DFT results

Formula & Space group & System & Functional & Remark & Result \\
\hline
Mg3HfSe2Br6 & P21/c & - & PET-OMat-S (machine-learned potential) & - & bulk modulus 14 GPa \\
Zr$_2$Mo$_3$Ni & #166 & - & PBEsol & - & energy of formation -0.15 eV/atom \\
Ti$_5$SSe$_5$Te$_4$ & #156 & fixed Hf$_5$SSe$_5$Te$_4$ cell & r²SCAN+D3(BJ) & - & mean distance to the nearest neighbour 2.649 Å; mean distance from the Ti site to its 6 nearest neighbours 2.672 Å \\
CuAuBi2Te6 & Cm & +2.4% uniaxial strain along [001] & HSE06 & - & lattice constant a 19.71 Å; lattice constant b 4.494 Å; lattice constant c 7.621 Å; density 7.105 g/cm³; mean distance to the nearest neighbour 2.753 Å; shortest distance from Cu to its first shell of neighbours 2.611 Å \\
Rb$_2$SnH$_5$F & #107 & +1.5% [100] uniaxial strain & HSE06 & - & volume 18.1 Å³/atom \\
In$_2$AlAsSb$_2$ & #22 & +2% [001] uniaxial strain & MACE-MPA-0 (machine-learned potential) & - & volume 25.4 Å³/atom \\
PtNi$_4$Al$_5$ & #83 & - & WC+SOC & - & density of states within about 0.2 eV of the Fermi level 0.389 states/eV per atom \\
MgHfPtZn & #131 & - & PET-OMAD-S (machine-learned potential) & - & lowest optical phonon at the zone centre (negative if imaginary) 48.61 cm⁻¹ \\
VMn2Ge & P4/mmm & -1.2% biaxial strain in the (100) plane & OFR2 & - & net moment 0.25 μB/atom \\
Al$_8$As$_7$Sb & #146 & - & LDA & - & onset of strong absorption (10 per μm) 1.671 eV; reflectance at 589 nm 45.79 %; refractive index at 589 nm 4.828; extinction coefficient at 589 nm 1.288; refractive index at 193 nm 0.964; extinction coefficient at 193 nm 2.657 \\
Bi8O8Te3S & P4/mmm & - & HSE06 & doubtful & calculated smallest direct gap 1.343 eV \\
Pu3Sn & P4mm & - & r2SCAN & - & calculated band gap 0.00 eV \\